{"compound": "Ni5In2", "space_group": "Cccm", "method": "r2SCAN+rVV10", "mean density of states in a window of roughly ±0.4 eV centred on E_F [states/eV per atom]": 0.934}
{"compound": "ScIr2Ga", "space_group": "Fm-3m", "method": "PET-MAD-S 1.6 (machine-learned potential)", "longitudinal sound speed in the polycrystalline material [km/s]": 4.888, "speed of sound (shear waves, polycrystal) [km/s]": 2.643, "Debye temperature (elastic) [K]": 355.3}
{"compound": "DyAgSe2", "space_group": "R-3m, no. 166", "method": "PBEsol+U+SOC", "maximum atom-resolved spin moment [μB]": 4.852, "magnitude of the largest atomic orbital magnetic moment [μB]": 2.964}
{"compound": "AlB3N3P", "space_group": "Amm2, no. 38", "method": "HSE06", "mean density of states in a window of roughly ±0.2 eV centred on E_F [states/eV per atom]": 0.101}
{"compound": "Cd4HgS3Te2", "space_group": "Cm, no. 8", "method": "Stillinger-Weber (force field)", "G_H [GPa]": 27.62, "isotropic Young's modulus in the Voigt–Reuss–Hill (VRH) scheme [GPa]": 70.46, "VRH Poisson's ratio": 0.276, "longitudinal sound speed in the polycrystalline material [km/s]": 3.884, "speed of sound (shear waves, polycrystal) [km/s]": 2.162, "Debye temperature (elastic) [K]": 235.6}
{"compound": "Gd2Co2B3C", "space_group": "P1", "method": "HSEsol", "total magnetic moment per atom [μ_B/atom]": 2.0}
{"compound": "Ir2NbGe2", "space_group": "I4/mmm, no. 139", "method": "HSE06", "atomic volume [Å^3/atom]": 16}
{"compound": "SrLaVO4", "space_group": "I4mm, no. 107", "method": "HISS", "remark": "doubtful", "calculated band gap [eV]": 2.3}